DFT results

crystal  case  functional  remark  O–Si bond length [Å]  interatomic distance of the O-Zr bond (substrate to adsorbate) [Å]
α-cristobalite SiO2(101) with 4.9 single silanols per nm²  surface O atom (bonded to Si, and to Zr of the adsorbate; 0.4 Å below the adsorbate-free surface's top heavy atom) beside the adsorbed product of the step O-Zr(NEtMe)3* + O3 → O-Zr(NEtMe)2(NMeCHMe-OOOH)* (earlier: Zr(NEtMe)4 binds at O-H and loses NEtMe as HNEtMe), coverage 0.61 per nm²  r2SCAN+rVV10  the product may have lower forms  1.59  2.03